Within DFT (LDA), tetragonal Cs2RbTcO4 [I-42m] (remark: doubtful: it includes the strain energy of another functional's geometry) is found to have a formation energy referenced to the I-42m phases of Cs3TcO4 and Rb3TcO4 of 15.10 meV per atom.